{"formula": "triclinic Na3LuBrCl5", "sg": "P1", "xc": "HSE06", "remark": "without LO-TO splitting", "highest zone-center phonon frequency [cm-1]": 263}
{"formula": "orthorhombic intermetallic Mo2RhCo", "sg": "Pmmm", "case": "uniaxial strain ∥ [001]: +1.2%", "xc": "PET-MAD-S 1.6 (machine-learned potential)", "remark": "without LO-TO splitting", "highest zone-center phonon frequency [cm-1]": 238}